Simulation summary

VTiCl4 (P2/c, monoclinic) | r2SCAN+rVV10 | D_calc: 3.10 g cm⁻³ | decomposition energy ΔE_d (compound minus competing phases): 3 meV/atom | cohesive energy E_c: 4.31 eV/atom
Pd8NiSr3 (R3m, rhombohedral), double counting: fixed, bands: r2scan, kelvin: 600 | r2SCAN+DMFT at 600 K with a fixed double counting | relative DMFT spectral weight of the magnetic ions at the poorer gap edge (taken as 0 for no gap or a gap set by a wide band): 0.00 %